[r²SCAN] CoAl (Pm-3m), stretched along [100] with all other stress components relaxed to a constant 4 GPa hydrostatic pressure, stress and strain in excess of their hydrostatic values (remark: run without spin, though a magnetic state lies lower at the highest stress): strain enthalpy (at 15% tensile strain) = 126.5 meV/atom, strain enthalpy (at 17.5% tensile strain) = 159.7 meV/atom, strain enthalpy (at 20% tensile strain) = 193.4 meV/atom, strain enthalpy (at 22.5% tensile strain) = 228.0 meV/atom, strain enthalpy (at 25% tensile strain) = 263.8 meV/atom
[r²SCAN] PtAl2 (Fm-3m), fluorite-type structure, at 2 GPa hydrostatic tension, shear on (001) along [110] with other stresses relaxed, stress and strain relative to the dilated state: strain enthalpy (at 1.4% shear strain) = 0.5 meV/atom, strain enthalpy (at 3.5% shear strain) = 3.3 meV/atom, strain enthalpy (at 7% shear strain) = 12.8 meV/atom, strain enthalpy (at 10.5% shear strain) = 29.1 meV/atom
[r²SCAN] AlAs (F-43m), stretched along [100] with all other stress components relaxed to a constant 4 GPa hydrostatic pressure, stress and strain in excess of their hydrostatic values: strain enthalpy (at 1% tensile strain) = 0.6 meV/atom, strain enthalpy (at 2.5% tensile strain) = 3.6 meV/atom, strain enthalpy (at 5% tensile strain) = 14.7 meV/atom, strain enthalpy (at 7.5% tensile strain) = 33.8 meV/atom, strain enthalpy (at 10% tensile strain) = 61.2 meV/atom, strain enthalpy (at 12.5% tensile strain) = 97.3 meV/atom
[r²SCAN] BAs (F-43m), uniaxial tension along [111] superimposed on a constant hydrostatic tensile stress of 2 GPa, other stress components relaxed, stress and strain relative to the hydrostatic state: strain enthalpy (at 1% tensile strain) = 1.4 meV/atom, strain enthalpy (at 2.5% tensile strain) = 8.5 meV/atom, strain enthalpy (at 5% tensile strain) = 32.4 meV/atom, strain enthalpy (at 7.5% tensile strain) = 69.0 meV/atom, strain enthalpy (at 10% tensile strain) = 115.3 meV/atom, strain enthalpy (at 12.5% tensile strain) = 168.1 meV/atom
[r²SCAN] RuSi (Pm-3m), under a constant hydrostatic pressure of 4 GPa, in tension along [111], other stresses relaxed, stress and strain counted from the hydrostatic state: strain enthalpy (at 1% tensile strain) = 0.8 meV/atom, strain enthalpy (at 2.5% tensile strain) = 5.3 meV/atom, strain enthalpy (at 5% tensile strain) = 20.8 meV/atom, strain enthalpy (at 7.5% tensile strain) = 44.7 meV/atom
[r²SCAN] Ru (Fm-3m), under a constant hydrostatic tension of 2 GPa, in shear on (111) along [11-2], other stresses relaxed, stress and strain counted from the hydrostatic state: strain enthalpy (at 1.4% shear strain) = 1.3 meV/atom, strain enthalpy (at 3.5% shear strain) = 7.7 meV/atom, strain enthalpy (at 7% shear strain) = 30.6 meV/atom